Simulation summary

Within a collision-limit estimate on CCSD(T)//PBE0-D3(BJ), the gas-phase reaction TeCl(NHMe) → TeCl + NHMe (remark: not checked against measurements; spin-orbit coupling is treated only roughly) is found to have a log10 k∞ (s⁻¹), upper bound, 200 °C of -6.0, a log10 k∞ (s⁻¹), upper bound, 300 °C of -1.8 and a log10 k∞ (s⁻¹), upper bound, 400 °C of 1.1. the gas-phase reaction MoCpH(CO)3 → MoCpH(CO)2 + CO was studied in a collision-limit estimate on PBE0-D3(BJ) (remark: not checked against measurements; a ground state's spin is unsure), where its log10 k∞ (s⁻¹), upper bound, 200 °C equals -7.7, its log10 k∞ (s⁻¹), upper bound, 300 °C equals -3.3 and its log10 k∞ (s⁻¹), upper bound, 400 °C equals -0.2. Within a collision-limit estimate on PBE0-D3(BJ), the gas-phase reaction Pt(mmp)2 → Pt(mmp) + mmp (mmp: 1-methoxy-2-methyl-2-propoxo) (remark: not checked against measurements) is found to have a log10 k∞ (s⁻¹), upper bound, 200 °C of -20.3, a log10 k∞ (s⁻¹), upper bound, 300 °C of -12.8 and a log10 k∞ (s⁻¹), upper bound, 400 °C of -7.6. the gas-phase reaction Rh(C5Me5)(CO)2 → Rh(CO)2 + C5Me5 was studied in a collision-limit estimate on CCSD(T)//PBE0-D3(BJ) (remark: not checked against measurements), where its log10 k∞ (s⁻¹), upper bound, 200 °C equals -21.9, its log10 k∞ (s⁻¹), upper bound, 300 °C equals -14.3 and its log10 k∞ (s⁻¹), upper bound, 400 °C equals -9.1. the gas-phase reaction HfH(OMe)3 → HfH(OMe)2 + OMe was studied in a collision-limit estimate on PBE0-D3(BJ) (remark: not checked against measurements), where its log10 k∞ (s⁻¹), upper bound, 200 °C equals -35.5, its log10 k∞ (s⁻¹), upper bound, 300 °C equals -25.9 and its log10 k∞ (s⁻¹), upper bound, 400 °C equals -19.1. Within a collision-limit estimate on PBE0-D3(BJ), the gas-phase reaction TiCp2(NEt2)2 → TiCp2(NEt2) + NEt2 (remark: not checked against measurements) is found to have a log10 k∞ (s⁻¹), upper bound, 200 °C of 5.0, a log10 k∞ (s⁻¹), upper bound, 300 °C of 7.8 and a log10 k∞ (s⁻¹), upper bound, 400 °C of 9.7. the gas-phase reaction BiH2(CF3) → BiH2 + CF3 was studied in a collision-limit estimate on ωB97M-V//PBE0-D3(BJ) (remark: not checked against measurements), where its log10 k∞ (s⁻¹), upper bound, 200 °C equals -4.9, its log10 k∞ (s⁻¹), upper bound, 300 °C equals -0.9 and its log10 k∞ (s⁻¹), upper bound, 400 °C equals 1.8. the gas-phase reaction CoH(CO)4 → CoH(CO)3 + CO was studied in a collision-limit estimate on PBE0-D3(BJ) (remark: not checked against measurements), where its log10 k∞ (s⁻¹), upper bound, 200 °C equals 1.9, its log10 k∞ (s⁻¹), upper bound, 300 °C equals 4.7 and its log10 k∞ (s⁻¹), upper bound, 400 °C equals 6.8.